Formula	Space group	Case	Theory	Calculated smallest direct gap [eV]
C8O4Te2	Pnnm	+3% biaxial strain in the (001) plane, other dimensions held	HSE06+D3	1.775